{"formula": "tetragonal ZnGa2GeN4", "sg": "#121", "case": "(001) in-plane biaxial strain of +3%", "xc": "PET-MAD-S 1.6+D3(BJ) (machine-learned potential)", "isotropic average of the lattice thermal conductivity tensor at room temperature [W/m·K]": 72.54, "basal-plane (⊥ c) lattice thermal conductivity at room temperature [W/m·K]": 73.28, "lattice thermal conductivity in the c direction at room temperature [W/m·K]": 71.06, "average κ_L at room temperature (isotopically pure) [W/m·K]": 79.53}
{"formula": "rock salt AlN", "lab value": "AlN (wurtzite, P63mc): thermal conductivity 260 W/(m K)", "xc": "GGA-PBEsol", "isotropic average of the lattice thermal conductivity tensor at room temperature [W/m·K]": 76.48, "average κ_L at room temperature (isotopically pure) [W/m·K]": 76.55}